First-principles data

Formula, Symmetry, Functional, Bulk elastic modulus [GPa]
NiFe4Mn, "Amm2, no. 38", PET-OMat-S (machine-learned potential), 118
CrGaSe3, Cmc21, rVV10, 41
W2B2C, "Imm2, no. 44", PET-MAD-S 1.6 (machine-learned potential), 311
Sc4Y3GdO12, "Pm, no. 6", SevenNet-l3i5+D3(BJ) (machine-learned potential), 165
TaLaSr2O6, "C2/m, no. 12", GGA-PBEsol, 134
PdLa4PS2, "P2/m, no. 10", r²SCAN, 75
ZnRh3W2, "P4/mmm, no. 123", GGA-PBEsol, 267
Sc5Bi4Te, I4/m, PET-MAD-S 1.6 (machine-learned potential), 59
BaPdO3, C2/m, r²SCAN, 84
ordered WS1.5Te0.5, "R3m, no. 160", r2SCAN+D3(BJ), 58
Sn4TiSe10, "C2/m, no. 12", rVV10, 36
HgZnBe2S4, "Pm, no. 6", PET-OMat-S (machine-learned potential), 72